Simulation summary

Within HSE06//r2SCAN+rVV10, the reaction O(surface) + F2(g) → 2 F(surface) + 1/2 O2(g) on surface obtained from clean α-Al2O3(1-102) by exchanging 4.1 O/nm² for 2 F apiece (surface area of 1.22 nm² per cell) (remark: not checked against measurements; a rebuilt layer, which a real surface needn't reach) is found to have a mean ΔE_rxn from zero up to this coverage of -5.29 eV. Within r2SCAN+rVV10, the reaction H(surface) + 1/2 Br2(g) → Br(surface) + 1/2 H2(g) on H-terminated Ge(111) (one H per top Ge atom) with 7.2 H per nm² replaced by Br (surface area of 1.25 nm² per cell) (remark: this method missed its lab check on metals) is found to have a mean ΔE_rxn from zero up to this coverage of -1.33 eV. The reaction H(surface) + 1/2 Cl2(g) → Cl(surface) + 1/2 H2(g) on 4H-SiC(000-1), with one H on each top C atom, after replacing 12.2 H per nm² by Cl (0.98 nm² cell) was studied in rev-vdW-DF2//r2SCAN+rVV10 (remark: r2SCAN+rVV10 missed its lab check on metals; a rebuilt layer, which a real surface needn't reach; on the hexagonally stacked one of this polytype's two terraces), where its mean ΔE_rxn from zero up to this coverage equals -0.24 eV. The reaction O(surface) + 2 HBr(g) → 2 Br(surface) + H2O(g) on initially clean m-WO3(001) after O → 2 Br exchange at 1.8 O sites per nm² (surface area of 1.08 nm² per cell) was studied in (RPA+rSE)@PBEsol//r2SCAN+rVV10 (remark: not checked against measurements; rSE may overbind here), where its mean ΔE_rxn from zero up to this coverage equals -0.97 eV. The reaction 1/2 S2(g) → S(surface) on S/Si(100), coverage 13.5 S nm⁻², adsorbed on the clean p(2×2) buckled-dimer reconstruction (surface area of 1.18 nm² per cell) was studied in r2SCAN+rVV10 (remark: this method missed its lab check on metals; a rebuilt layer, which a real surface needn't reach), where its mean ΔE_rxn from zero up to this coverage equals -2.19 eV and its interval-averaged reaction energy (coverage from 10.2/nm² to the current coverage) equals -1.89 eV. Within r2SCAN+rVV10, the reaction HF(g) → F(surface) + 1/2 H2(g) on slab of W(110) with preadsorbed O (0.50 ML, 2×1 pattern, threefold hollow positions) and 3.5 F atoms subsequently adsorbed per nm² (surface area of 1.13 nm² per cell) (remark: this method missed its lab check) is found to have a mean ΔE_rxn from zero up to this coverage of -1.27 eV. The reaction OH(surface) + 1/2 Cl2(g) → Cl(surface) + 1/2 O2(g) + 1/2 H2(g) on hydroxylated tetragonal SrTiO3(001) surface with SrO termination in reconstructed form, carrying OH that bridge two Sr and lattice OH, after 1.7 OH per nm² were exchanged for Cl (surface area of 1.21 nm² per cell) was studied in rev-vdW-DF2//r2SCAN+rVV10 (remark: not checked against measurements), where its mean ΔE_rxn from zero up to this coverage equals 0.58 eV. Within rev-vdW-DF2//r2SCAN+rVV10, the reaction HCl(g) → HCl(surface, split or whole) on hydroxylated bixbyite Y2O3(111) (3.1 bridging OH/nm²) after adsorption of 3.1 HCl/nm² (surface area of 1.94 nm² per cell) (remark: not checked against measurements; a rebuilt layer, which a real surface needn't reach) is found to have a mean ΔE_rxn from zero up to this coverage of -2.16 eV and an interval-averaged reaction energy (coverage from 2.1/nm² to the current coverage) of -1.87 eV. The reaction HCl(g) → Cl(surface) + 1/2 H2(g) on rhodium (111) surface, bare before adsorption, with 1.3 × 10¹⁴ Cl atoms/cm² adsorbed (surface area of 0.75 nm² per cell) was studied in r2SCAN+rVV10 (remark: this method missed its lab check; its electronic state is in doubt; r2SCAN+rVV10's magnetism here may be an artefact), where its mean ΔE_rxn from zero up to this coverage equals -1.48 eV. The reaction O(g) → O(surface) on silver (100) surface, bare before adsorption, with 18.1 × 10¹⁴ O atoms/cm² adsorbed (surface area of 1.33 nm² per cell) was studied in RPBE//r2SCAN+rVV10 (remark: r2SCAN+rVV10 missed its lab check; a rebuilt layer, which a real surface needn't reach; the slab may be too thin), where its mean ΔE_rxn from zero up to this coverage equals -2.92 eV. The reaction HCl(g) → HCl(surface, split or whole) on rearranged form of amorphous SiO2 with OH, after adsorbing 0.7 HCl per nm² (1.45 nm² cell) was studied in HSE06//r2SCAN+rVV10 (remark: not checked against measurements; a rebuilt layer, which a real surface needn't reach; one patch of a glass that a learned potential made), where its mean ΔE_rxn from zero up to this coverage equals -0.53 eV. Within r2SCAN+rVV10, the reaction HF(g) → F(surface) + 1/2 H2(g) on initially bare Ru(10-10), after adsorbing 2.2 F per nm² (0.92 nm² cell) (remark: this method missed its lab check; not fully relaxed; r2SCAN+rVV10's magnetism here may be an artefact) is found to have a mean ΔE_rxn from zero up to this coverage of -0.76 eV.